Calculated properties

r2SCAN gives rhombohedral BaPt(BO3)2 (R-3) an electronic permittivity of 4.12, an ionic permittivity of 4.88, a refractive index of 2.03, a birefringence of 0.323, a reflectance below the gap of 0.116 and an electronic polarisability of 15.2 Å³ per formula unit.
r2SCAN gives monoclinic SrSc4Si5O17 (P21/m) (remark: without LO-TO splitting) a highest zone-center phonon frequency of 1205 cm⁻¹.
r2SCAN + SOC gives trigonal MgZnTe2 (P3m1) a undoped conductivity over relaxation time (a, 900 K) of 0.00023 ×10¹⁸ per Ω m s and a undoped conductivity over relaxation time (c, 900 K) of 0.00012 ×10¹⁸ per Ω m s.
r2SCAN + SOC gives monoclinic Y4C7 (P21/c) (remark: The undoped crystal's own electrons and holes change the coefficient by 10 μV/K or more up to 10¹⁹ per cm³ at 300 K, up to 10²⁰ at 600 K and up to 10²⁰ at 900 K, and the second set's often at heavier doping and lower temperature too. Those values, of which some even have their sign reversed, hang on the gap, and on giving electrons and holes the same relaxation time. r2SCAN usually makes a gap too narrow. HSE06 gives these bands a gap of 0.33 eV) a undoped conductivity over relaxation time (300 K) of 0.63 ×10¹⁸ per Ω m s, a undoped conductivity over relaxation time (600 K) of 2.5 ×10¹⁸ per Ω m s and a undoped conductivity over relaxation time (900 K) of 5.1 ×10¹⁸ per Ω m s.